Simulation summary

1. Cs5BaI8 (I-4): r2SCAN+rVV10 formation energy from the elements -1.7 eV per atom
2. Pd5CuAl4 (P4/mmm): r²SCAN formation energy from the elements -0.8 eV per atom